crystal; symmetry; method; remark; result
strontium manganese oxide (Sr12Mn6O23); No. 2; r2SCAN+U; the magnetic order is undecided; "maximum magnetic moment on an individual atom 3.16 μ_B; Js 0.00 T; energy of the lowest non-ferromagnetic order relative to the ferromagnetic state -17 meV per magnetic atom"
iron cobalt silicide (Fe6CoSi); No. 166; DFT-r2SCAN; -; bulk elastic modulus 182 GPa